Task: estimate the r2SCAN meta-GGA result for a Zn atom (bonded to 4 O; 3.38 Å from the defect) at interstitial H (charge -1; as a hydroxyl; nearest metals Zn at 2.2 Å, Zn at 2.4 Å, Zn at 2.5 Å, Zn at 2.6 Å and Zn at 2.7 Å) in amorphous Ga-Zn-O with Ga:Zn = 1:2 (remark: such values missed their lab check; a learned potential made the glass; metals trap two of the electrons, and in HSE06 such forms are almost never as stable as charge +1; includes a lasting rearrangement of the glass).
Answer: C_Q(⁶⁷Zn) 28.3 MHz and asymmetry parameter η of the electric field gradient tensor 0.58

Q: What does LAK on r2SCAN geometries give for a Zn atom (bonded to 3 O at 1.84 to 1.97 Å) in amorphous Ga-Zn-O with Ga:Zn = 1:1 (defect-free, quenched sample 3) (remark: such values missed their lab check; a learned potential made the glass)?
A: The C_Q(⁶⁷Zn) is 49.9 MHz.

Q: What does r2SCAN meta-GGA give for a Zn atom (bonded to 4 O; 2.60 Å from the defect) at an O vacancy (charge 0; the missing O was bonded to 1 Ga and 3 Zn; nearest metals Zn at 1.2 Å, Ga at 1.9 Å, Zn at 2.3 Å, Zn at 2.6 Å and Zn at 3.6 Å) in amorphous multicomponent oxide with In, Ga and Zn cations in a mole ratio of 2:1:2 (remark: such values missed their lab check; a learned potential made the glass)?
A: The C_Q(⁶⁷Zn) is -31.5 MHz and the asymmetry parameter η of the electric field gradient tensor is 0.26.

Task: estimate the LAK on r2SCAN geometries result for a Zn atom (bonded to 4 O; 3.97 Å from the defect) at interstitial H (charge -1; as H on metal; nearest metals In at 1.8 Å, In at 2.3 Å, Ga at 2.4 Å, Ga at 2.7 Å and Ga at 3.1 Å) in amorphous multicomponent oxide with In, Ga and Zn cations in a mole ratio of 1:3:2 (remark: such values missed their lab check; a learned potential made the glass; usually not the lowest form at this charge; includes a lasting rearrangement of the glass).
Answer: C_Q(⁶⁷Zn) 22.4 MHz